Calculated properties

r²SCAN predicts that the neutral hydrogen interstitial in AlCu [P4/mmm] (supercell of 32 atoms) has a density of states within about 0.4 eV of the Fermi energy of 0.280 states/eV per atom.

r²SCAN+D3(BJ)-ATM predicts that a sheet of SSeSn has an average in-plane Young's modulus of the sheet of 70.37 N/m.

LDA gives a (10-10)-oriented surface of CoPd [P-3m1] (6.8 Å thick layer) a surface energy γ of 2.12 J m⁻².

GGA-PBEsol predicts that a (100)-oriented surface of cubic GeTe [Fm-3m] (6.0 Å thick layer) (remark: doubtful: the cells may differ in a second way, such as a distortion that only some of them made, so their differences needn't come from the stated change) has an IP of 4.04 eV.

GGA-PBEsol gives the (010) surface of AuIn2Sn2 [Fmm2] (9.7 Å film) a nearest-neighbor distance averaged over all atoms of 2.991 Å, a distance between the top and bottom atomic planes of the slab of 7.412 Å and a minimum distance between any two atoms of 2.835 Å.

r²SCAN gives a (11-20)-oriented surface of ordered CdS0.8Se0.2 [R3m] (6.2 Å thick layer) (remark: doubtful: it includes the strain energy of another functional's geometry) a surface energy γ of 0.46 J m⁻².

GGA-PBE gives AuCu2Sc3Si3 [Amm2] a formation energy of -0.70 eV per atom.

PET-OMat-S (machine-learned potential) gives Ni2CuIn [P-6m2] a bulk modulus B of 116 GPa.

GGA-PBE predicts that a neutral vacancy on the germanium sublattice (site 2 of 6) in Ge6Si [C2/m] (supercell of 42 atoms) has a mean radial displacement of the defect's first coordination shell (positive outward) of -0.354 Å and a largest host-atom relaxation distance of 0.425 Å.

PBE+D3(BJ) gives a sheet of AgP2SbSe6 [C2] (2-layer) a conduction-band effective mass of 0.16 m_0.

revPBE predicts that ordered Sr0.5Ca0.5Au2O4 [I-4] has a V/N of 14.4 Å3/atom.

GGA-PBE predicts that a (11-20)-oriented surface of hexagonal Cl3CsMg (7.4 Å thick layer) has an IP of 6.78 eV.

r²SCAN gives a (010)-oriented surface of AlAsIn2Sb2 [Imm2] (19.9 Å thick layer) a calculated band-gap energy of 0.77 eV.

GGA-PBEsol gives a (11-20)-oriented surface of Al2As3Ga [P3m1] (4.0 Å thick layer) a surface energy γ of 0.63 J m⁻².

GGA-PBEsol gives AsFe2I [P-6m2] a magnetization M of 1.07 μB per atom.

GGA-PBEsol gives a (11-20)-oriented surface of AlGaMgO4 [R3m] (7.9 Å thick layer) a nearest-neighbor distance averaged over all atoms of 1.894 Å, a distance between the top and bottom atomic planes of the slab of 6.977 Å and a minimum distance between any two atoms of 1.819 Å.